Simulation summary

According to HSE06 on r²SCAN geometries, a Zn atom (bonded to 4 O; 2.68 Å from the defect) (the lower in coupling of 2 such) at interstitial H (charge +1; as a hydroxyl; nearest metals Zn at 2.5 Å, Zn at 2.5 Å, Zn at 2.5 Å, Zn at 2.6 Å and Zn at 2.7 Å) in amorphous In-Zn oxide (In:Zn = 1:3) (remark: such values missed their lab check; a learned potential made the glass; the sign means little, as η is near 1) has a QCC C_Q for Zn-67 of -17.2 MHz. According to r²SCAN, a Zn atom (bonded to 4 O; to 5 O without the defect; 3.46 Å from the defect) at interstitial H (charge -1; as a hydroxyl; nearest metals In at 2.6 Å, In at 2.7 Å, In at 2.7 Å, Zn at 2.8 Å and Ga at 2.9 Å) in amorphous In-Ga-Zn oxide (In:Ga:Zn = 5:1:6) (remark: such values missed their lab check; a learned potential made the glass; metals trap two of the electrons, and in HSE06 such forms are almost never as stable as charge +1; includes a lasting rearrangement of the glass) has a QCC C_Q for Zn-67 of 24.0 MHz and an asymmetry ηQ of the quadrupole coupling tensor of 0.86. At the r²SCAN level, a Zn atom (bonded to 5 O; 3.98 Å from the defect) at an O vacancy (charge 0; the missing O was bonded to 2 In and 2 Zn; nearest metals Zn at 1.8 Å, In at 1.9 Å, Zn at 2.2 Å, In at 2.5 Å and In at 2.9 Å) in a-In–Ga–Zn–O with cation ratio In:Ga:Zn = 2:1:2 (remark: such values missed their lab check; a learned potential made the glass; it may ionize in a larger cell) shows a QCC C_Q for Zn-67 of 11.5 MHz and an asymmetry ηQ of the quadrupole coupling tensor of 0.52. According to LAK on r²SCAN geometries, a Zn atom (bonded to 4 O; 2.45 Å from the defect) at interstitial H (charge +1; as a hydroxyl; nearest metals Zn at 2.4 Å, In at 2.6 Å, Ga at 2.7 Å, In at 3.1 Å and In at 3.1 Å) in a-In–Ga–Zn–O with cation ratio In:Ga:Zn = 3:1:1 (remark: such values missed their lab check; a learned potential made the glass) has a QCC C_Q for Zn-67 of -27.7 MHz. At the LAK on r²SCAN geometries level, a Zn atom (bonded to 3 O and 1 H; to 4 O without the defect; 1.95 Å from the defect) at an O vacancy holding two H (charge 0; as two H on metals; the missing O was bonded to 1 In and 3 Zn; nearest metals Zn at 1.9 Å, Zn at 2.1 Å, Zn at 2.3 Å, In at 2.6 Å and Zn at 3.1 Å) in amorphous In-Ga-Zn oxide (In:Ga:Zn = 1:1:4) (remark: such values missed their lab check; a learned potential made the glass) shows a QCC C_Q for Zn-67 of 37.9 MHz. At the LAK on r²SCAN geometries level, a Zn atom (bonded to 4 O at 1.85 to 2.06 Å) in a-In–Ga–Zn–O with cation ratio In:Ga:Zn = 1:1:2 (undefected host, quenched structure no. 2) (remark: such values missed their lab check; a learned potential made the glass; the sign means little, as η is near 1) shows a QCC C_Q for Zn-67 of -23.9 MHz. According to HSE06 on r²SCAN geometries, a Zn atom (bonded to 4 O; 3.91 Å from the defect) at interstitial H (charge -1; as a hydroxyl; nearest metals Ga at 2.3 Å, Ga at 2.3 Å, Zn at 2.4 Å, Zn at 2.5 Å and In at 3.2 Å) in a-InGaZnO4 (cooling rate 270 K/ps) (remark: such values missed their lab check; a learned potential made the glass; metals trap two of the electrons, and in HSE06 such forms are almost never as stable as charge +1; includes a lasting rearrangement of the glass) has a QCC C_Q for Zn-67 of -31.9 MHz. According to r²SCAN, a Zn atom (with a share of the trapped electrons; neighbours O at 1.96, 2.01 and 2.07 Å; nearest metal In at 2.59 Å; 3.77 Å from the defect) at an O vacancy holding one H (charge -1; as H on metal; the missing O was bonded to 2 In and 2 Zn; nearest metals Zn at 1.9 Å, In at 1.9 Å, Zn at 2.3 Å, In at 2.6 Å and Zn at 3.7 Å) in a-In–Ga–Zn–O with cation ratio In:Ga:Zn = 2:1:3 (remark: such values missed their lab check; a learned potential made the glass; it may ionize in a larger cell; metals trap two of the electrons, and in HSE06 such forms are almost never as stable as charge +1) has a QCC C_Q for Zn-67 of 14.5 MHz and an asymmetry ηQ of the quadrupole coupling tensor of 0.45. According to LAK on r²SCAN geometries, a Zn atom (with a share of the trapped electrons; neighbours O at 2.03, 2.03 and 2.07 Å; nearest metal In at 2.62 Å; 2.39 Å from the defect) at interstitial H (charge -1; as a hydroxyl; nearest metals Zn at 2.4 Å, In at 2.6 Å, Zn at 2.6 Å, In at 2.7 Å and Zn at 2.9 Å) in a-In–Ga–Zn–O with cation ratio In:Ga:Zn = 5:1:3 (remark: such values missed their lab check; a learned potential made the glass; it may ionize in a larger cell; metals trap two of the electrons, and in HSE06 such forms are almost never as stable as charge +1; includes a lasting rearrangement of the glass) has a QCC C_Q for Zn-67 of 23.2 MHz and an asymmetry ηQ of the quadrupole coupling tensor of 0.42. According to HSE06 on r²SCAN geometries, a Zn atom (bonded to 4 O; 3.54 Å from the defect) at an O vacancy (charge +2; the missing O was bonded to 2 Ga and 2 Zn; nearest metals Ga at 2.1 Å, Zn at 2.4 Å, Zn at 2.8 Å, Ga at 3.0 Å and Zn at 3.4 Å) in a-GaZnO (Ga:Zn = 1:2) (remark: such values missed their lab check; a learned potential made the glass; includes a lasting rearrangement of the glass) has a QCC C_Q for Zn-67 of 28.6 MHz. According to r²SCAN with semicore states, a Zn atom (bonded to 5 O at 1.93 to 2.40 Å) in a-GaZnO (Ga:Zn = 1:1) (undefected host, quenched structure no. 1) (remark: such values missed their lab check; a learned potential made the glass; the sign means little, as η is near 1) has a QCC C_Q for Zn-67 of 16.5 MHz. At the LAK on r²SCAN geometries level, a Zn atom (bonded to 4 O; to 5 O without the defect; 3.96 Å from the defect) at interstitial H (charge -1; as a hydroxyl; nearest metals Ga at 2.3 Å, In at 2.6 Å, In at 2.7 Å, Ga at 2.7 Å and In at 2.9 Å) in a-In–Ga–Zn–O with cation ratio In:Ga:Zn = 2:2:1 (remark: such values missed their lab check; a learned potential made the glass; the structure isn't a minimum in HSE06; metals trap two of the electrons, and in HSE06 such forms are almost never as stable as charge +1) shows a QCC C_Q for Zn-67 of 23.6 MHz.